Computed values

[B3LYP-D4/C-PCM with no outer waters] aqueous [PtBr(H2O)3]⁺, square planar, singlet: bond length from Pt to Br = 2.427 Å, shortest bond length from Pt to water = 2.045 Å, longest bond length from Pt to water = 2.114 Å